Computed values

When orthorhombic ordered Ta₀.₅Nb₀.₅WB₂ (Pmm2, no. 25) is calculated with DFT-r2SCAN, the crystal density is 13.18 g/cm³, the decomposition energy (negative if stable) is 0 meV/atom, the atomisation energy per atom is 7.50 eV/atom and the D(E_F) is 0.34 per eV per atom. When kawazulite (Bi₂Te₂Se) is calculated with r2SCAN+rVV10, the crystal density is 7.56 g/cm³, the decomposition energy (negative if stable) is -12 meV/atom and the atomisation energy per atom is 2.91 eV/atom. Experimentally, it has a density of 7.5 g/cm³ (kawazulite). We ran DFT-r2SCAN on tetragonal titanium(III) oxyfluoride (P4/mmm, no. 123) and found that its crystal density is 4.28 g/cm³, its decomposition energy (negative if stable) is 0 meV/atom, its atomisation energy per atom is 6.17 eV/atom and its D(E_F) is 0.38 per eV per atom. Experimentally, TiOF (rutile, P42/mnm) has a density of 4.22 g/cm³ (X-ray density, X-ray cell). When orthorhombic Ra₃MoN₄ (Pbca, no. 61) is calculated with DFT-r2SCAN, the crystal density is 7.44 g/cm³, the decomposition energy (negative if stable) is -58 meV/atom and the atomisation energy per atom is 4.57 eV/atom. When orthorhombic Mg₃TeSe₂ (Cmc2₁, no. 36) is calculated with r2SCAN+rVV10, the crystal density is 3.51 g/cm³, the decomposition energy (negative if stable) is 20 meV/atom and the atomisation energy per atom is 3.53 eV/atom. When Ca3Cu11 (Immm) is calculated with r2SCAN+rVV10, the crystal density is 6.03 g/cm³, the decomposition energy (negative if stable) is 66 meV/atom, the atomisation energy per atom is 3.75 eV/atom and the D(E_F) is 0.36 per eV per atom. We ran DFT-r2SCAN on monoclinic PbNd₂Si₂S₈ (Cc, no. 9) and found that its crystal density is 4.27 g/cm³ and its decomposition energy (negative if stable) is -14 meV/atom. In experiments on PbNd2Si2S8 (R-3c), the density is 4.389 g/cm³ (powder, calculated from X-ray cell). We ran DFT-r2SCAN on orthorhombic Nb₃B₃C (Cmcm, no. 63) and found that its crystal density is 7.32 g/cm³, its decomposition energy (negative if stable) is 2 meV/atom, its atomisation energy per atom is 7.28 eV/atom and its D(E_F) is 0.22 per eV per atom. We ran r2SCAN+rVV10 on cubic strontium nitride (Ia-3, no. 206) and found that its crystal density is 4.25 g/cm³, its decomposition energy (negative if stable) is 14 meV/atom and its atomisation energy per atom is 3.80 eV/atom. We ran r2SCAN+rVV10 on tetragonal Cd₈Zn₂₃CoTe₃₂ (P-42m, no. 111) and found that its crystal density is 5.74 g/cm³, its decomposition energy (negative if stable) is 18 meV/atom, its atomisation energy per atom is 2.60 eV/atom and its D(E_F) is 0.00 per eV per atom. When orthorhombic InGaTe (Cmcm, no. 63) is calculated with r2SCAN+rVV10, the crystal density is 5.84 g/cm³, the decomposition energy (negative if stable) is 88 meV/atom, the atomisation energy per atom is 2.93 eV/atom and the D(E_F) is 0.21 per eV per atom. We ran r2SCAN+rVV10 on orthorhombic LiGeSbSe₃ (Pmn2₁, no. 31) and found that its crystal density is 5.31 g/cm³, its decomposition energy (negative if stable) is 39 meV/atom and its atomisation energy per atom is 3.29 eV/atom. When orthorhombic TiPtSi (Pnma, no. 62) is calculated with DFT-r2SCAN, the crystal density is 10.17 g/cm³, the decomposition energy (negative if stable) is -128 meV/atom, the atomisation energy per atom is 6.07 eV/atom and the D(E_F) is 0.14 per eV per atom. We ran DFT-r2SCAN on orthorhombic CdInCrS₄ (Imma, no. 74) and found that its crystal density is 4.54 g/cm³, its decomposition energy (negative if stable) is 24 meV/atom and its atomisation energy per atom is 3.57 eV/atom. We ran DFT-r2SCAN on TaVSi4 (P2) and found that its crystal density is 7.04 g/cm³, its decomposition energy (negative if stable) is 24 meV/atom, its atomisation energy per atom is 5.65 eV/atom and its D(E_F) is 0.41 per eV per atom. When tetragonal Fe₄CoAl₅ (P4/mmm, no. 123) (without spin polarization) is calculated with DFT-r2SCAN, the crystal density is 6.06 g/cm³, the atomisation energy per atom is 4.30 eV/atom and the D(E_F) is 1.162 per eV per atom.